First-principles data

With harmonic transition-state theory on optB88-vdW//rev-vdW-DF2, we obtain for the reaction Ru(EtCp)2* → Ru(cyclo[C(CHCH3)CHCHCHCH])(EtCp)* + H* on Ru(10-11) (remark: the same calculation in rev-vdW-DF2 missed its lab check on barriers) a log10 of the forward rate constant in s⁻¹ (200 °C) of 8.8, a log10 of the forward rate constant in s⁻¹ (300 °C) of 9.5, a log10 of the forward rate constant in s⁻¹ (400 °C) of 10.0, a log10 of the backward rate constant in s⁻¹ (300 °C, per site at unit coverages) of -15.0 and a log10 of the reaction probability per collision from the gas (300 °C) of 0.0.

With harmonic transition-state theory on r2SCAN+rVV10//rev-vdW-DF2, we obtain for the reaction Ta(NH3)Br3* → Ta(NH2)Br3* + H* on N-terminated ε-TaN(10-11) (remark: the same calculation in rev-vdW-DF2 missed its lab check on barriers) a log10 of the forward rate constant in s⁻¹ (200 °C) of 3.0, a log10 of the forward rate constant in s⁻¹ (300 °C) of 4.7, a log10 of the forward rate constant in s⁻¹ (400 °C) of 5.9 and a log10 of the backward rate constant in s⁻¹ (300 °C, per site at unit coverages) of -6.1.

Calculations on the reaction Mo((CH3)3CN)2Cl2* + Al* → Mo((CH3)3CN)2Cl* + AlCl* on Mo(110) with harmonic transition-state theory on optB88-vdW//rev-vdW-DF2 (remark: the same calculation in rev-vdW-DF2 missed its lab check on barriers; the barrier may be far too high, as the path may not begin at the reactant's lowest pose; an earlier saddle may be higher) yield a log10 of the forward rate constant in s⁻¹ (200 °C, per site at unit coverages) of 6.0, a log10 of the forward rate constant in s⁻¹ (300 °C, per site at unit coverages) of 7.2, a log10 of the forward rate constant in s⁻¹ (400 °C, per site at unit coverages) of 8.0 and a log10 of the backward rate constant in s⁻¹ (300 °C, per site at unit coverages) of 7.9.

With harmonic transition-state theory on rev-vdW-DF2, we obtain for the reaction H2O* + I* → HI* + OH* on Ru/Si-terminated CsCl-type RuSi(110) (remark: this method missed its lab check on barriers) a log10 of the forward rate constant in s⁻¹ (200 °C, per site at unit coverages) of 1.3, a log10 of the forward rate constant in s⁻¹ (300 °C, per site at unit coverages) of 3.0, a log10 of the forward rate constant in s⁻¹ (400 °C, per site at unit coverages) of 4.3 and a log10 of the backward rate constant in s⁻¹ (300 °C, per site at unit coverages) of 11.6.

Calculations on the reaction CH2C* → CH2* + C* on Mo/N-terminated β-Mo2N(001) with harmonic transition-state theory on RPBE//rev-vdW-DF2 yield a log10 of the forward rate constant in s⁻¹ (200 °C) of 0.2, a log10 of the forward rate constant in s⁻¹ (300 °C) of 2.5, a log10 of the forward rate constant in s⁻¹ (400 °C) of 4.1 and a log10 of the backward rate constant in s⁻¹ (300 °C, per site at unit coverages) of 1.4.

With harmonic transition-state theory on r2SCAN+rVV10//rev-vdW-DF2, we obtain for Ti(CH3)(NH)Cl3* → Ti(NH)Cl3* + CH3* on N/Ti-terminated TiN(100) (remark: the same calculation in rev-vdW-DF2 missed its lab check on barriers) a log10 of the forward rate constant in s⁻¹ (200 °C) of 0.7, a log10 of the forward rate constant in s⁻¹ (300 °C) of 2.7, a log10 of the forward rate constant in s⁻¹ (400 °C) of 4.1 and a log10 of the backward rate constant in s⁻¹ (300 °C, per site at unit coverages) of -1.9.

Calculations on the reaction Ir(EtCp)* → Ir* + (EtCp)* on Al/Ir-terminated IrAl(110) with harmonic transition-state theory on optB88-vdW//rev-vdW-DF2 (remark: the same calculation in rev-vdW-DF2 missed its lab check on barriers; the barrier may be too low, as DFT didn't follow the whole path; a much lower path may exist; DFT didn't follow the whole path) yield a log10 of the forward rate constant in s⁻¹ (200 °C) of -10.9, a log10 of the forward rate constant in s⁻¹ (300 °C) of -6.8, a log10 of the forward rate constant in s⁻¹ (400 °C) of -4.0 and a log10 of the backward rate constant in s⁻¹ (300 °C, per site at unit coverages) of 2.8.

With harmonic transition-state theory on RPBE//rev-vdW-DF2, we obtain for the reaction SiCl3I(a) → SiCl2I(a) + Cl(a) on IrSi(011), Si termination, b < a < c axis convention (remark: further bonds break past the saddle; the reactant is unbound in this method, so this means little) a log10 of the forward rate constant in s⁻¹ (200 °C) of 2.6, a log10 of the forward rate constant in s⁻¹ (300 °C) of 4.3 and a log10 of the forward rate constant in s⁻¹ (400 °C) of 5.5.